r²SCAN gives the (0001) surface of Ca2Fe6O11 (R-3m) a surface energy per unit area of 0.78 J/m2. r²SCAN predicts that a Mn2PtO6(1 1 1) slab (P4_2/mnm) (remark: may be polar) has a surface energy per unit area of 1.60 J/m2. r²SCAN predicts that a V5CrGa3N3(01-11) slab (P3m1) has a surface energy per unit area of 1.54 J/m2. r²SCAN predicts that a Mn2RhPt(2 1 3) slab (I4/mmm) has a surface energy per unit area of 2.14 J/m2. r²SCAN predicts that a BeCN2(10-10) slab (P6_3cm) has a surface energy per unit area of 0.83 J/m2. r²SCAN predicts that a NaIn3(0 0 1) slab (Pnma) has a surface energy per unit area of 0.45 J/m2. r²SCAN predicts that a MoCo(2 0 1) slab (P4/mmm) has a surface energy per unit area of 3.12 J/m2. r2SCAN+rVV10 predicts that the (11-1) surface of PoTeSe (P21/m) (remark: perhaps lowered by a distortion) has a surface energy per unit area of 0.33 J/m2. r2SCAN+D4 gives a (01-12)-oriented surface of S (elemental sulfur) (R-3) a surface energy per unit area of 0.13 J/m2. r²SCAN gives the (10-10) surface of wurtzite BP (P63mc) a surface energy per unit area of 1.59 J/m2. r²SCAN predicts that a Sc4TiN4(0 0 1) slab (I4/m) has a surface energy per unit area of 1.37 J/m2. GGA-PBEsol gives a FeNi2Ge3(0 1 1) slab (Pnma) a surface energy per unit area of 1.73 J/m2.